Calculated properties

compound; system; functional; remark; result
HfO₂ (polar orthorhombic Pca2₁) doped with La on 6.25% of the cation sublattice and charge-balanced by vacancies on 1.56% of O sites; (001) film, biaxial strain ε = +3%, one quasi-random cation arrangement in a Hf₃₀La₂O₆₃ cell; r²SCAN+rVV10; -; "volume/cation 35.29 Å³; mean displacement of the anions along the polar axis from the cubic fluorite positions 0.227 angstrom; σ∥ (mean in-plane stress, tensile positive) 10.1 GPa"
GaN (wurtzite), Mg content 16.7% and Nb content 8.33% of cation sites; stress-free, one Ga₃₆Mg₈Nb₄N₄₈ SQS, homogeneous ferroelectric reversal along the path through the layered-hexagonal nonpolar reference; r²SCAN+rVV10; -; "V/N_cation at the transition state 22.57 Å³; axial ratio c/a of the saddle-point configuration 1.348; calculated electronic band gap (at the transition state) 1.14 eV"
GaN (wurtzite), Ca content 16.7% and Ge content 16.7% of cation sites; stress-free, one Ga₃₂Ca₈Ge₈N₄₈ SQS, homogeneous ferroelectric reversal along the path through the layered-hexagonal nonpolar reference; r²SCAN+rVV10; -; "V/N_cation at the transition state 23.48 Å³; axial ratio c/a of the saddle-point configuration 1.351; calculated electronic band gap (at the transition state) 1.09 eV"
tetragonal (P42/nmc) Hf0.5Zr0.5O2 with Ga on 12.5% of the cation sites and compensating vacancies on 3.12% of the O sites; stress-free, one quasi-random Hf14Zr14Ga4O62 cell; r²SCAN+rVV10; the tetragonal cell is distorted, and is tetragonal only on average; volume/cation 32.88 Å³
Hf₀.₅Zr₀.₅O₂ (polar orthorhombic Pca2₁) doped with Mg on 3.12% of the cation sublattice and charge-balanced by vacancies on 1.56% of O sites; unstressed, one Zr₁₆Hf₁₅MgO₆₃ SQS, uniform polarization inversion, polar → tetragonal → reversed polar; r²SCAN+rVV10; -; "V/N_cation at the transition state 33.47 Å³; calculated electronic band gap (at the transition state) 4.45 eV"
antipolar orthorhombic (Pbca) Hf0.5Zr0.5O2 with Mg on 3.12% of the cation sites and compensating vacancies on 1.56% of the O sites; clamped to the polar phase's (111) plane at -1% biaxial strain, in its own lowest orientation, one quasi-random Zr16Hf15MgO63 cell; r²SCAN+rVV10; -; "volume/cation 33.04 Å³; σ∥ (mean in-plane stress, tensile positive) -2.5 GPa"
wurtzite AlN with La on 8.33% of the cation sites; (0001) film at -2% biaxial strain, one quasi-random Al44La4N48 cell; r²SCAN+rVV10; -; "volume/cation 21.60 Å³; c/a lattice parameter ratio 1.649; mean wurtzite u value 0.3769; σ∥ (mean in-plane stress, tensile positive) -8.7 GPa"
Ge-doped tetragonal Hf₀.₂₅Zr₀.₇₅O₂ (P42/nmc) with 6.25% of the cation sites substituted; zero stress, one Zr₂₃Hf₇Ge₂O₆₄ special quasirandom structure (SQS); r²SCAN+rVV10; -; volume/cation 33.34 Å³